DFT results

Crystal, Space group, Theory, Result
YAgTe₂, #113, r2SCAN, slope of the VB edge energy vs. temperature at T = 300 K in a fixed cell 0.14 meV/K; ZPR_v at fixed lattice constants 20 meV; fixed-lattice ΔE_VBM(300 K) 56 meV
post-titanite CaGe₂O₅, -, r2SCAN, temperature coefficient of the conduction band edge at 300 K (fixed lattice) -0.21 meV/K; zero-point shift ΔE_CBM excluding lattice expansion -171 meV; CB edge energy shift ΔE_c at 300 K excluding lattice expansion -201 meV